Calculated properties

[r²SCAN] orthorhombic V2KSbO8 (Pnma): mean Bader basin volume (K) = 20.3 Å³, mean Bader basin volume (V) = 7.6 Å³, mean Bader basin volume (Sb) = 8.7 Å³, mean Bader basin volume (O) = 16.2 Å³
[r²SCAN] cubic Pb2Ca6N (Fm-3m): interband ε2 (3 eV) = 12, interband ε2 (5 eV) = 4.5
[r2SCAN+rVV10 shifted to the HSE06 gap] monoclinic C3H6N2O4 (P2_1/c): onset of direct absorption at 1 per μm = 5.59 eV, computed onset above band gap = 0.05 eV, onset of direct absorption at 10 per μm = 5.79 eV, direct absorption at 589 nm = 0.00 per μm, efficiency of an ideal solar cell 0.5 μm thick by direct absorption = 0.0 %
[r²SCAN] orthorhombic NiGdGe (Pnma): volume = 18.0 Å³ per atom
[r2SCAN+U+rVV10 shifted to the HSE06 gap] tetragonal MnAgNaI4 (I-4): refractive index at long wavelengths = 1.94, electronic permittivity = 3.76, refractive index at 589 nm = 2.00, birefringence at long wavelengths = 0.010, birefringence at 589 nm = 0.009, Abbe number = 20
[r²SCAN] monoclinic Sr2PdCmO6 (P2_1/c): nearest neighbours (Pd–O) = 2.01 Å, nearest neighbours (Cm–O) = 2.16 Å, nearest neighbours (Sr–O) = 2.55 Å
[r²SCAN] monoclinic Ag4Te2S (C2/m): colour CIELAB (L*) = 69, colour CIELAB (a*) = -1, colour CIELAB (b*) = 4, colour CIELAB (C*) = 4
[r²SCAN] orthorhombic Cu5NiSc6 (Cmmm): states at the Fermi level per eV per atom of its element (Sc 3d) = 0.72, states at the Fermi level per eV per atom of its element (Ni 3d) = 0.37, states at the Fermi level per eV per atom of its element (Cu 3d) = 0.11
[r2SCAN+rVV10] C16H14O4S2 (P-1): electron mass (at 12° from [110]) = 12 m_e, electron mass (at 2° from [1−10]) = 23 m_e
[r²SCAN] tetragonal Ir2NbTaY (I-4m2): shear modulus = 60.7 GPa, Young's modulus = 163 GPa, Poisson ratio = 0.35, density = 12.1 g/cm³, hydrostatic bulk modulus = 177 GPa, universal anisotropy index = 0.04
[r²SCAN] monoclinic PtRhRu4 (C2/m): states at the Fermi level per eV per atom of its element (Ru 4d) = 0.93, states at the Fermi level per eV per atom of its element (Rh 4d) = 0.93, states at the Fermi level per eV per atom of its element (Pt 5d) = 0.52
[r²SCAN] rhombohedral AlPd4Mg2La (R-3m): colour CIELAB (L*) = 82, colour CIELAB (a*) = 4, colour CIELAB (b*) = 8, colour CIELAB (C*) = 9